Calculated properties

| crystal | symmetry | case | functional | onset of strong absorption (10 per μm) [eV] | reflectance at 589 nm [%] | refractive index at 589 nm | extinction coefficient at 589 nm | refractive index at 193 nm | extinction coefficient at 193 nm | expt. |
|---|---|---|---|---|---|---|---|---|---|---|
| alpha-NaAlO2 | R-3m | - | LAK | 6.718 | 5.879 | 1.640 | 0.000 | 1.912 | 0.116 | NaAlO2 (Pna21): refractive index 1.566 (at 589 nm) |
| KYS2 | P-3m1 | - | HSE06 | 4.251 | 13.84 | 2.185 | 0.000 | 2.462 | 0.790 | - |
| CaAg$_{2}$Se$_{2}$ | I4/mmm | using the SrAg$_{2}$Se$_{2}$ cell parameters | r²SCAN | 1.844 | 34.74 | 3.574 | 0.993 | 1.940 | 1.760 | - |
| KBaSb | P4/nmm | - | MVS | 2.498 | 23.23 | 2.846 | 0.193 | 1.030 | 1.071 | - |